Compound	Symmetry	System	Theory	Result
Ti2Mo2C3	C2/m	+1.5% biaxial strain in the (001) plane	DFT-r2SCAN	DOS near E_F (about ±0.2 eV) 0.384 states/eV per atom; energy relative to the unstrained structure 7.630 meV atom⁻¹; avg. in-plane stress (+ = tension) 6.865 GPa
W3MoRu2	Cmmm, no. 65	-	DFT-HSE06	DOS near E_F (about ±0.2 eV) 0.581 states/eV per atom
Zr2Mo3Al	R-3m, no. 166	-	DFT-r2SCAN	DOS near E_F (about ±0.2 eV) 0.873 states/eV per atom; direction-averaged ω_p 5.070 eV; ab-plane unscreened plasma frequency 5.541 eV; c-axis Drude plasma frequency 3.966 eV; (ρλ)_ab 7.895 10⁻¹⁶ Ω m²; c-axis resistivity scaling figure of merit (ρ_0λ) 14.88 10⁻¹⁶ Ω m²
Sr2Mg2SiGe	P4mm	-0.75% uniaxial strain along [110]	DFT-PBEsol	DOS near E_F (about ±0.2 eV) 0.110 states/eV per atom; energy relative to the unstrained structure 0.378 meV atom⁻¹; uniaxial normal stress (compression negative) -0.622 GPa
Sr2IrPtIn4	Amm2, no. 38	using the Sr2CoIrIn4 cell parameters	r²SCAN+rVV10	DOS near E_F (about ±0.2 eV) 0.464 states/eV per atom
Cs2NaCdF6	Fm-3m, no. 225	(001) in-plane biaxial strain of +3.6%, no out-of-plane cell relaxation	rSCAN	DOS near E_F (about ±0.2 eV) 0.894 states/eV per atom
PbCrF6	R-3, no. 148	using the PbMoF6 cell parameters	DFT-PBEsol	DOS near E_F (about ±0.2 eV) 0.995 states/eV per atom; spin polarization near E_F 100 %
Ti2W	I4/mmm, no. 139	(001) biaxial strain, ε = -3%	DFT (LDA)	DOS near E_F (about ±0.2 eV) 1.652 states/eV per atom; mean Fermi speed 2.767 10⁵ m/s
TiNbCu3Al	Amm2, no. 38	using the TiNbRu3Al cell parameters	BEEF-vdW	DOS near E_F (about ±0.2 eV) 0.942 states/eV per atom
Si2TiS3Se3	P3m1, no. 156	-	r²SCAN+D3(BJ)	DOS near E_F (about ±0.2 eV) 0.083 states/eV per atom
D022 TaPd3	I4/mmm	-	DFT-HSE06	DOS near E_F (about ±0.2 eV) 0.273 states/eV per atom; mean Fermi speed 6.835 10⁵ m/s
Cu2HgGeS2Te2	Fmm2, no. 42	(010) biaxial strain, ε = -0.8%	DFT-PBEsol	DOS near E_F (about ±0.2 eV) 0.104 states/eV per atom; energy relative to the unstrained structure 1.040 meV atom⁻¹; avg. in-plane stress (+ = tension) -0.907 GPa